First-principles data

Q: What does r2SCAN meta-GGA give for monoclinic Fe2ScYCGe2 [Cm]?
A: The density of electronic states g(E) within roughly 0.2 eV on either side of the Fermi level is 0.521 states/eV per atom, the G_Hill is 73.89 GPa, the Young's modulus (Voigt–Reuss–Hill average) is 186.5 GPa, the Poisson's ratio νH in the Hill approximation is 0.262, the vL (polycrystal) is 6.025 km/s and the transverse sound velocity vt of the polycrystalline aggregate is 3.421 km/s.

Task: estimate the DFT (PBEsol) result for monoclinic Co2Ge3(010) [C2/c] (4.9 Å film).
Answer: density of electronic states g(E) within roughly 0.2 eV on either side of the Fermi level 0.550 states/eV per atom

Q: What does r2SCAN+SOC give for tetragonal PtHf2Si2 [P4/mbm]?
A: The density of electronic states g(E) within roughly 0.2 eV on either side of the Fermi level is 0.397 states/eV per atom.

Task: estimate the r2SCAN meta-GGA result for the (001) facet of cubic aluminium (Al) [P4132] (5.2 Å film).
Answer: density of electronic states g(E) within roughly 0.2 eV on either side of the Fermi level 0.370 states/eV per atom

Q: What does HSE06 hybrid DFT give for tetragonal Pt5Fe(110) [P4/mmm] (3.9 Å film)?
A: The density of electronic states g(E) within roughly 0.2 eV on either side of the Fermi level is 0.524 states/eV per atom, the spin polarisation near the Fermi level is 14.85 % and the maximum local spin moment is 3.589 μ_B.

Q: What does DFT-LDA give for tetragonal W4Ta(100) [I4/m] (14.2 Å film)?
A: The density of electronic states g(E) within roughly 0.2 eV on either side of the Fermi level is 0.652 states/eV per atom.

Q: What does r2SCAN meta-GGA give for orthorhombic GaLa2Te(001) [Cmcm] (17.4 Å film)?
A: The density of electronic states g(E) within roughly 0.2 eV on either side of the Fermi level is 0.696 states/eV per atom.

Task: estimate the HSE06 hybrid DFT result for the (111) surface of Pt3In8Ga [Pm-3m] (7.4 Å film).
Answer: density of electronic states g(E) within roughly 0.2 eV on either side of the Fermi level 0.325 states/eV per atom